{"formula": "AlN(0001), with three F for every four top Al atoms", "case": "surface Al atom (bonded to F and 3 N; 1.7 Å below the adsorbate-free surface's top heavy atom; one of 2 alike) beside reacted InMe3 (split into C2H6In (on Al and F) and CH3 (on Al)), coverage 1.00 per nm²", "xc": "HSE06 ΔSCF on r2SCAN+rVV10 geometries", "remark": "its lab check passed, but had no case like this; the slab has an unscreened polarization field; the slab's own field lowers the top's lines by roughly 0.55 eV against the substrate's; other products may be lower", "aluminum 2p3/2 core-electron binding energy shift (ΔCEBE) from the same level in the substrate [eV]": -0.51}
{"formula": "bare amorphous Al2O3", "case": "surface Al atom (bonded to 3 O, and to Cl of the adsorbate; 0.1 Å below the adsorbate-free surface's top heavy atom) beside intact adsorbed TiCl4, coverage 0.90 per nm²", "xc": "PBEsol ΔSCF on r2SCAN+rVV10 geometries", "remark": "its lab check passed, but had no case like this; one small patch, and a learned potential made the glass; at best metastable, as a reacted form is lower", "aluminum 2p3/2 core-electron binding energy shift (ΔCEBE) from the same level in the substrate [eV]": 0.06}